| Crystal | Space group | Case | Functional | Remark | Result |
|---|---|---|---|---|---|
| Cu3SeS | R3 | - | HSE06 | - | density of states within about 0.4 eV of the Fermi level 0.559 states/eV per atom; highest zone-centre vibration of the computed cell 254.3 cm⁻¹; energy of mixing from Cu3S2 and Cu3Se2 in the R32 structure 5.934 meV/atom |
| Al₃As₅Ga₂ | Cm | at 2 GPa | PBEsol | without LO-TO splitting | highest zone-center phonon 374 cm⁻¹ |
| Au₂Cs₃P₂Rb | Pm | -1.5% biaxial strain in the (001) plane | r2SCAN | - | lowest optical phonon at the zone centre (negative if imaginary) 35.39 cm⁻¹ |
| AgAuBaCa | Amm2 | - | PBEsol | - | lowest optical phonon at the zone centre (negative if imaginary) 52.12 cm⁻¹; electron-phonon coupling constant λ 0.306; electrons' mean free path at 300 K 7.966 nm |
| InScO3 | R32 | - | PBEsol | - | static dielectric constant 17 |
| CaLa | R-3m | - | r2SCAN | - | computed band gap 0.0 eV |
| rocksalt PbSe | Fm-3m | +2.4% biaxial strain in the (110) plane, other dimensions held | PBEsol | - | mean distance to the nearest neighbour 3.088 Å; shortest distance from Se to its first shell of neighbours 3.088 Å; longest distance from Se to its first shell of neighbours 3.125 Å |
| HfNb₂Si₆ | C222 | - | r2SCAN | - | computed band gap 0.0 eV |
| HfS₄Sc₂ | Cmmm | - | HSE12s | - | computed band gap 0.0 eV |
| FeO₃Sc | Amm2 | on the lattice of TiFeO3 | r2SCAN | without LO-TO splitting | highest zone-center phonon 728 cm⁻¹ |
| Ti4CuAl3 | P3m1 | - | HISS+SOC | - | density of states within about 0.2 eV of the Fermi level 0.513 states/eV per atom |
| Ag₂GeO₆Te | R3 | - | PBEsol | - | formation energy -0.9 eV per atom |
| HfZn3Ga3 | R-3m | - | PBEsol | without LO-TO splitting | highest zone-center phonon 240 cm⁻¹ |
| BaRhZn2 | R3m | - | PET-MAD-S 1.6 (machine-learned potential) | - | bulk modulus 54 GPa |
| AsAu₂BBa | I4mm | - | r2SCAN | - | computed band gap 0.0 eV |
| ScSiSe3 | R-3 | - | r²SCAN+D3(BJ) | - | lattice constant a 6.482 Å; lattice constant c 19.93 Å; density 4.257 g/cm³; mean distance to the nearest neighbour 2.366 Å; mean distance from Si to its 4 nearest neighbours 2.273 Å |